Calculated properties

- YSi in Cmcm, interstitial Si: RPBE + transition-state theory with r2SCAN vibrations (remark: the same calculation in r2SCAN missed its lab check on diffusion in compounds; a lower path may exist) log10 of the defect's own diffusion coefficient in cm²/s at 300 °C (along b) -11.7
- entrance-channel complex of the gas-phase AlH(CH3)2 + AlI3 → Al(CH3)2I + AlHI2 exchange reaction, calculated as a singlet: PW6B95-D3(BJ)//ωB97X-D3(BJ) (remark: not checked against measurements) enthalpy at 298 K relative to the separated reactants -106.4 kJ/mol
- amorphous In-Ga-Zn oxide (In:Ga:Zn = 5:1:6), metal with the most spin at an O vacancy holding one H (charge 0; with one electron trapped on metals): r2SCAN meta-GGA (remark: not checked against measurements; a learned potential made the glass; this method's Ga and In couplings were 30 to 70% too small in two measured radicals; the isotropic part lacks core polarization; such forms are almost never the stable ones; some sites may ionize in a larger cell; some sites aren't minima in HSE06) isotropic ¹¹⁵In hyperfine coupling (mean over 4 sites where that is In) 2973 MHz, isotropic ¹¹⁵In hyperfine coupling (lowest of 4 sites where that is In) 1744 MHz, isotropic ¹¹⁵In hyperfine coupling (highest of 4 sites where that is In) 4655 MHz, scatter (1σ) of the isotropic ¹¹⁵In hyperfine coupling (over 4 sites where that is In) 1218 MHz
- gaseous VF, name: vanadium monofluoride: ωB97M-V//ωB97X-D3(BJ) change in the cation's energy on relaxing from the neutral's geometry -0.06 eV, change in the anion's energy on relaxing from the neutral's geometry -0.02 eV
- amorphous SiO2 with 4.1 OH per nm², Cl atom (bonded to Zr; one of 4 alike) of intact adsorbed ZrCl4, coverage 0.69 per nm²: r2SCAN ΔSCF on r2SCAN+rVV10 geometries (remark: not checked against measurements; one small patch, and a learned potential made the glass; the surface is metastable, as it has a lower form) core-level Cl 2p3/2 binding-energy shift (relative to Cl bonded to Zr in gaseous ZrCl4) -1.91 eV, initial-state part of the Cl 2p3/2 shift (relative to Cl bonded to Zr in gaseous ZrCl4) -1.16 eV, final-state (screening) part of the Cl 2p3/2 shift (relative to Cl bonded to Zr in gaseous ZrCl4) -0.75 eV
- gaseous ScCp2Cl: PBE0-D3(BJ) dipole moment 3.43 D, HOMO energy -6.55 eV, calculated HOMO-LUMO gap 4.78 eV, zero-point energy 446.6 kJ/mol, standard entropy at 298 K 444 J/(mol K)
- Al3Li in Pm-3m, interstitial Al: DFT (PBEsol) (remark: not checked against measurements; its lowest form is Al on Li's site plus Li interstitial) effective formation energy (stoichiometric crystal at 300 °C) 2.17 eV, binding energy (positive if they attract) (Al on Li's site and Li interstitial) 0.03 eV
- H-covered Si(001)-2×1, strained by +3.0% in its plane, reaction H* + H* → H2(g) (recombinative desorption) with one atom from each of two neighbouring top atoms that aren't dimerised (SiH-H and SiH-H), 2.51 nm² cell: HSE06-D3(BJ)//r2SCAN+rVV10 (remark: not checked against measurements) reaction energy (to the separated products) 0.28 eV, reaction energy (to the adsorbed products, before desorption) 0.25 eV, desorption energy of the gaseous product 0.03 eV
- bare Co(0001), ordered monolayer of the amine C12H27N (R-NH2 → RNH2*, R = dodecyl), 3.81 molecules per nm², 1 per cell: rev-vdW-DF2 number of gauche bonds in the tails 0 per cell, mean number of bonds to the surface 1 per molecule, bond length from the molecule's N to the surface's Co 2.12 Å
- IrO2 in No. 136, V_O–F complex, F with 3 Ir and 1 O neighbors, incl. vacancy formation, μ_F from HF with H2 released, μ_O from pure O: r2SCAN meta-GGA (remark: not checked against measurements) solution energy (without zero-point energy) 2.86 eV, solution energy (with zero-point energy) 2.82 eV
- InGaZnO4 in the amorphous state, O atom (neighbours Ga at 1.82 Å (which has 4 O), Ga at 1.84 Å (4 O), Zn at 2.05 Å (6 O); 2.88 Å from the defect) at an O vacancy (charge 0; the missing O was bonded to 2 Ga and 1 Zn; nearest metals Ga at 1.1 Å, Zn at 2.1 Å, Ga at 2.8 Å, Ga at 3.0 Å and Ga at 3.2 Å): r2SCAN meta-GGA (remark: such values missed their lab check; a learned potential made the glass; the sign means little, as η is near 1) quadrupole coupling C_Q of ¹⁷O 5.56 MHz, field-gradient asymmetry η 0.91
- hydroxylated wurtzite ZnO(0001), with 5.6 bridging OH per nm², band of the Zn-O stretch of O bonded to Mo and Zn (mixed with the skeletal bend at Mo bonded to Cl and four O; one mode per cell) at the reacting site after the step O-H* + MoO2Cl2 → O-MoO2Cl* + HCl, 1.1 nm² cell: DFT (PBEsol) (remark: not checked against measurements; the slab has an unscreened polarization field; the product may have lower forms) infrared intensity (per cell, field normal to the surface) 13 km/mol
- aqueous [Sc(OH)4(H2O)2]⁻, distorted octahedral, singlet: ωB97M-V/SMD//B3LYP-D4 with no outer waters HOMO energy -9.897 eV, LUMO energy (may be a diffuse state) 0.660 eV, continuum solvation energy -364.2 kJ/mol, dipole moment (about the center of mass) 12.79 D
- Si0.5Ge0.5(100)-(2×1), with one F on each dimer atom, etch step (*Ge)SiF3 + *Ge-F → *Ge + *Ge + SiF4(g) (SiF4 leaving, with a neighbour's F; once the site has reacted with 2 F2), at a site where one Si atom starts bonded to F at 1.56, F at 1.59, F at 1.59, Ge at 2.36 Å, 1.22 nm² cell: RPBE//r2SCAN+rVV10 (remark: not checked against measurements; one random arrangement of the alloy) reaction energy (to the adsorbed products, before desorption) -1.36 eV
- bare Cu(111) surface, reaction Hf(MeCp)2Me(OMe) → Hf(MeCp)2(OMe)* + Me* (Hf(MeCp)2Me(OMe) = methoxo(methyl)bis(methylcyclopentadienyl)hafnium) at a full inhibitor layer of aniline (bound by aniline → C6H6N* + ½ H2; 5.4 per nm²), less one molecule per cell,, at a gas pressure of 10 Pa, in a 1.48 nm² simulation cell: transition-state theory on r2SCAN+rVV10 (remark: not checked against measurements; a lower path may exist; a surface atom is drawn up, over an unknown barrier; from a constrained structure, not a true saddle; the product can fall back, so it assumes a further step that takes 1 s; with estimated vibrations) log10 of the net rate per site in s⁻¹, ignoring competing reactions (150 °C) -32.2, log10 of the net rate per site in s⁻¹, ignoring competing reactions (250 °C) -29.0, log10 of the net rate per site in s⁻¹, ignoring competing reactions (350 °C) -26.8
- intact Al–O bond near the amorphous Al2O3/amorphous InGa3Zn2O8 interface, 0.1 Å into the amorphous InGa3Zn2O8 from interface 1, total charge 0, reaction: among the atoms of Al-O + H2, a step that breaks In-O and H-H and forms In-H, Zn-O and O-H: HSE06 hybrid DFT (remark: one path at one site in one model; a more direct path may be much lower; not checked against measurements) energy of the transition state relative to the neutral site alone and H2 in the gas 2.24 eV
- amorphous HfO2 with 6.7 OH per nm², tetrakis(dimethylamido)hafnium adsorbed, 1.19 nm² cell: transition-state theory on rev-vdW-DF2//r2SCAN+rVV10 (remark: not checked against measurements; includes a rearrangement of the surface; one patch of a glass that a learned potential made) Arrhenius activation energy of molecular desorption (250 °C) 1.59 eV, log10 of the rate constant of molecular desorption in s⁻¹ (150 °C) 4.6, log10 of the rate constant of molecular desorption in s⁻¹ (250 °C) 8.3, log10 of the rate constant of molecular desorption in s⁻¹ (350 °C) 10.7, log10 of the rate constant of molecular desorption in s⁻¹ (450 °C) 12.5
- gaseous CH2FCN⁻, doublet, much stretched, anion of: fluoroacetonitrile: ωB97X-D3(BJ) shortest C-F distance 2.167 Å, shortest C-H distance 1.077 Å, C-C distance 1.392 Å, shortest C-N distance 1.167 Å
- gas-phase reaction GaCl3(CO) → GaCl3 + CO: PBE0-D3(BJ) (remark: this method missed its lab check) bond dissociation enthalpy at 298 K 32.6 kJ/mol, reaction entropy at 298 K and 1 bar 129 J/(mol K)
- amorphous TiO2 surface bearing 4.1 OH groups per nm², reaction O-H* + MoCl5 → O-MoCl4* + HCl at a full inhibitor layer of butylphosphonic acid (bound by BuPO3H2 + OH* → PC4H10O3* + H2O; 3.4 per nm²), less one molecule per cell,, at a gas pressure of 10 Pa, in a 1.46 nm² simulation cell: transition-state theory on r2SCAN+rVV10 (remark: not checked against measurements; from a constrained structure, not a true saddle; one patch of a glass that a learned potential made; the reference layer relaxed to a lower form; with estimated vibrations) log10 of the net rate per site in s⁻¹, ignoring competing reactions (250 °C) -8.2, log10 of the net rate per site in s⁻¹, ignoring competing reactions (400 °C) -6.5, log10 of the net rate per site in s⁻¹, ignoring competing reactions (550 °C) -5.5
- shorted FeCAP made of (001)-oriented Pca21 Hf0.5Zr0.5O2 and (111)-oriented, titanium-terminated TiN electrodes, monodomain ordered-alloy film 8 cation layers thick, rock-salt TiN strained into registry with it, atomically sharp interfaces, cubic fluorite taken as zero polarization, O added to the top interface at 1/2 per outermost cation, Pup state (toward the top electrode): TASK on r2SCAN+rVV10 geometries (remark: not checked against measurements; the reference film became distorted at an interface) shift of the top interface's electron barrier from the stoichiometric interface's -0.13 eV
- TaN in No. 187, structure type WC, [0001] tensile test at a constant 8 GPa confining pressure, otherwise relaxed, stress and strain zeroed after hydrostatic loading: r2SCAN meta-GGA (remark: past the first instability in r2SCAN) lowest phonon frequency (over a small supercell's wavevectors without the translations, negative if imaginary, at 17.5% tensile strain) -5.13 THz, lowest phonon frequency (over a small supercell's wavevectors without the translations, negative if imaginary, at 27.5% tensile strain) -13.96 THz
- the Al vacancy on Ca-terminated C15 Al2Ca(100), ideal cut, lowest-energy termination: r2SCAN + transition-state theory with r2SCAN vibrations (remark: this method missed its lab check on pure metals' adatoms; its lowest form is Ca vacancy plus Ca on Al's site; uses lower magnetic states in which it wasn't relaxed; this ideal face wouldn't be stable in equilibrium) log10 of the defect's own diffusion coefficient in cm²/s at 300 °C (along the slower of two perpendicular surface axes) -16.8, log10 of the surface mass-transport diffusivity δD in cm³/s at 100 °C (along the slower of two perpendicular surface axes, stoichiometric crystal) -37.2, log10 of the surface mass-transport diffusivity δD in cm³/s at 300 °C (along the slower of two perpendicular surface axes, stoichiometric crystal) -27.5, log10 of the surface mass-transport diffusivity δD in cm³/s at 400 °C (along the slower of two perpendicular surface axes, stoichiometric crystal) -24.8
- ScAuGe in No. 186, structure optimized with r2SCAN: HSE06 + Boltzmann transport with a constant mean free path (remark: not checked against measurements; its Fermi surface is small, so slight doping could change this greatly) transverse orbital magnetoresistance Δρ/ρ (averaged over three axes, with field times mean free path at 100 T nm) 1.9 %, transverse orbital magnetoresistance Δρ/ρ (averaged over three axes, with field times mean free path at 1000 T nm) 110 %, longitudinal orbital magnetoresistance Δρ/ρ (averaged over three axes, with field times mean free path at 100 T nm) 0.28 %, longitudinal orbital magnetoresistance Δρ/ρ (averaged over three axes, with field times mean free path at 1000 T nm) 7.4 %
- peracetic acid-mediated oxidation of the Ge–H bond of Ge(SiH3)2F-H (a molecular model of SiGe) in water, explicit solvation by 3 extra waters, 1 molar etchant, oxidation in more than one elementary step: ωB97M-V/C-PCM//B3LYP-D4 (remark: this method missed its lab check) Gibbs energy of the reactant complex relative to the separated reactants (25 °C) 23.1 kJ/mol, Gibbs energy of the intermediate relative to the separated reactants (adduct, 25 °C) 26.2 kJ/mol, Gibbs energy of the product complex relative to the separated reactants (25 °C) -359.2 kJ/mol
- formation of 2 NH2* from N2H4* on Rh(111) with acac preadsorbed at an areal density of 1.9 nm⁻², 1.57 nm² cell, acac: acetylacetonate: harmonic transition-state theory on rev-vdW-DF2 (remark: this method missed its lab check on clean surfaces' barriers) log10 of the forward rate constant in s⁻¹ (200 °C) 6.9, log10 of the forward rate constant in s⁻¹ (300 °C) 8.1, log10 of the forward rate constant in s⁻¹ (400 °C) 9.0, log10 of the backward rate constant in s⁻¹ (300 °C, per site at unit coverages) -0.2
- 4H-SiC, interstitial B atom (B_i): DD-RSH-CAM (remark: a lower state may be missing; this method missed its lab check) highest stable charge 3 e, lowest stable charge -1 e
- amorphous Al2O3 with 7.2 F per nm²: r2SCAN on r2SCAN+rVV10 geometries (remark: one small patch, and a learned potential made the glass; the surface is metastable, as it has a lower form) electronic dielectric constant (in the middle of a thin slab, along its normal) 2.7
- amorphous In-Ga-Zn-O (In:Ga:Zn = 3:1:1), O atom (bonded to 2 In and 1 Zn; 3.64 Å from the defect) at an O vacancy holding one H (charge +1; as H on metal; the missing O was bonded to 2 In and 1 Zn; nearest metals In at 1.9 Å, In at 2.2 Å, Zn at 3.0 Å, Ga at 3.2 Å and In at 3.7 Å): r2SCAN meta-GGA (remark: such values missed their lab check; a learned potential made the glass; includes a lasting rearrangement of the glass) quadrupole coupling C_Q of ¹⁷O 4.45 MHz, field-gradient asymmetry η 0.73
- gas-phase reaction AsCl2(NEtMe) → AsCl2 + NEtMe: a collision-limit estimate on PBE0-D3(BJ) (remark: not checked against measurements) log10 of an upper bound on the high-pressure rate constant in s⁻¹ (200 °C) -6.6, log10 of an upper bound on the high-pressure rate constant in s⁻¹ (300 °C) -2.0, log10 of an upper bound on the high-pressure rate constant in s⁻¹ (400 °C) 1.2
- shorted metal/Al0.86Sc0.14N/metal structure ((0001)-oriented wurtzite film, Ru(0001) electrodes), 8 cation layers thick, ordered alloy with zigzag minority-cation chains, hcp Ru strained to match the film, single domain, abrupt interfaces: TASK on r2SCAN+rVV10 geometries (remark: the same calculation in r2SCAN+rVV10 missed its lab check; includes any change in the interface's bonding) change in the electron barrier on polarization switching (pointing away from the electrode minus toward it) -0.34 eV
- amorphous In-Ga-Zn-O (In:Ga:Zn = 1:1:2), Zn atom (bonded to 4 O; 2.65 Å from the defect) at interstitial H (charge -1; as H on metal; nearest metals Zn at 1.7 Å, Zn at 1.7 Å, Zn at 2.7 Å, In at 2.9 Å and Zn at 3.0 Å): r2SCAN meta-GGA (remark: not checked against measurements; a learned potential made the glass; usually not the lowest form at this charge; without the cell's charged background, about 0.2 eV higher per unit of positive charge; with the core hole its sign may differ) initial-state Zn 1s binding-energy shift (relative to its element's mean in the defect-free film) -0.08 eV, initial-state Zn 1s binding-energy shift (relative to the same atom without the defect) -0.02 eV